We ran r2SCAN+rVV10 on Ca2BiI in P6_3/mmc, #194 and found that its E_f is -1.35 eV per atom.

We ran r2SCAN+rVV10 on the (01-12) CuAlF6 surface in R-3, #148 and found that its semilocal ionization energy is 11.28 eV and its χ (semilocal DFT) is 9.27 eV.